Calculated properties

At the ωB97M-V/SMD//B3LYP-D4 level, the solvated intermediate in oxidation of the Si-Sn bond of cluster SiH2(OH)-SnH3 (SiGeSn model) by HO2⁻ in aqueous solution (3 further explicit waters, etchant at 1 mol/L, multistep oxidation; at this point: adduct) shows a bond order (Wiberg) of the Si–Sn linkage to the departing fragment of 0.45, an IAO atomic charge at the Si centre of 1.17 e and a charge of the departing Sn atom in the intrinsic atomic orbital basis of 0.04 e.